Computed values

| formula | symmetry | case | functional | remark | result | experiment |
|---|---|---|---|---|---|---|
| FeCoPt2 | Cmmm | point defect Ni_Fe, 1 out of 8 | PET-OMat-S (machine-learned potential) | - | substitutional energy 0.24 eV | - |
| ScGaO3 | P6_3/mmc | - | HSE | - | theoretical band gap 4.70 eV | - |
| Ir3Ni7 | C2/m | neutral point defect H_i, 30-site supercell, μ_Ir at the Ir-rich limit | r²SCAN | - | E_f 0.30 eV | - |
| Pd5Ge (110) surface | C2/m | 8.9 Å thin film | HISS | - | theoretical band gap 0.00 eV | - |
| Al2S3 | R-3c | - | rSCAN | - | theoretical band gap 2.86 eV | Al2S3 (wurtzite): band gap = 4.1 eV (298 K) |
| ZrNbSe4 | P2/m | sheet, 1 layer | DFT-LDA | doubtful: it includes the strain energy of another functional's geometry | heat of formation -1.00 eV per atom | - |
| Hf5ZrC2N4 | P-3m1 | neutral Hf vacancy (site 2 of 3), 36-atom cell | GGA-PBEsol | - | N(E) within ~0.4 eV of EF 0.226 states/eV per atom | - |
| beta-MoGe2 (100) surface | - | 6.6 Å thin film | GGA-PBEsol | - | surface energy γ 2.24 J/m2 | - |